Calculated properties

We ran PBE0-D3(BJ)//ωB97X-D3(BJ) on the gas-phase ion-pair formation e⁻ + TiMeCl3 → TiCl3⁻ + CH3⁺ + e⁻ (remark: not checked against measurements) and found that its minimum energy thermochemically required for the reaction at 0 K is 10.12 eV.

We ran PBEsol ΔSCF on HSE06 geometries on an Al atom (bonded to 6 O at 1.86 to 2.07 Å; 4.0 Å into the amorphous Al2O3 from the interface) in a stack of a-Al2O3/a-InGa3Zn2O8 stack (remark: atoms' shifts narrowly missed their lab check; one small model of the interface; the frozen core made Al's shifts 12% off in test molecules) and found that its Al 2p CLS vs. mean BE inside a-Al2O3 is 0.05 eV, its initial-state ΔBE(Al 2p) vs. mean line in the a-Al2O3 interior is 0.11 eV and its final-state (relaxation) component of the Al 2p chemical shift referenced to the mean peak position inside the amorphous Al2O3 is -0.06 eV.

When the surface reaction CHCHCHC(ads) + O(ads) → CCHCHC(ads) + OH(ads) on Rh(211) is calculated with harmonic transition-state theory on RPBE//rev-vdW-DF2, the log10 of the forward rate constant in site⁻¹ s⁻¹ at 200 °C and unit coverages is 0.1, the log10 of the forward rate constant in site⁻¹ s⁻¹ at 300 °C and unit coverages is 2.4, the log10 of the forward rate constant in site⁻¹ s⁻¹ at 400 °C and unit coverages is 4.0 and the log10 kb (s⁻¹ per site, unit coverages) at 300 °C is 0.9.

We ran RPBE//rev-vdW-DF2 on CH3CHCH2* dissociation to CH2CHCH2* + H* at the (0001) surface of ruthenium and found that its reaction barrier measured from the adsorbed reactant is 0.46 eV and its apparent activation barrier, referenced to the gas-phase reactant is 0.10 eV.